Calculated properties

[DFT (PBEsol)] ordered SnZr0.5Ti0.5O3 (P4/mmm, no. 123), at a pressure of 12 GPa: atomic volume = 12.3 Å3/atom